At the DFT-r2SCAN level, Hf2TiVO8 (Imm2) shows a magnetic moment per atom of 0.08 μB per atom. At the DFT-r2SCAN level, Fe2In3 (P-3m1) ((0001)-plane biaxial strain: +2%) shows a magnetic moment per atom of 1.00 μB per atom.